DFT results

compound	case	method	remark	ground-state intrinsic atomic orbital (IAO) charge on the germanium atom [e]
heteroepitaxial Si0.5Ge0.5 on Si(001) constrained to the substrate's in-plane lattice constant	Ge atom (bonded to 2 Si at 2.41 to 2.49 Å and 1 Ge at 2.47 Å; 2.0 Å from the defect's centre; 6.2 Å into the Si0.5Ge0.5 from the interface) at a Ge vacancy (charge -1; spin moment 1 μB; 4.9 Å into the Si0.5Ge0.5 from the interface) in a stack	HSE06	one small model of the interface	-0.19